First-principles data

A H interstitial defect in Li2In2SiSe6 (space group Cc) was studied in r2SCAN+rVV10 with HSE06 band edges, where its ZPL position for hole capture by a center of charge -1 equals 1.83 eV, its relaxation energy for hole capture in charge state -1 equals 0.55 eV, its ⟨ħω⟩ (h⁺ capture, initial q = -1) equals 21 meV, its HR factor S, lower limit (h⁺ capture, charge state -1) equals 26.1, its classical barrier ΔE_b for non-radiative hole capture in the -1 charge state equals 0.74 eV and its peak emission energy E_em for hole capture at charge -1 (if radiative) equals 1.28 eV.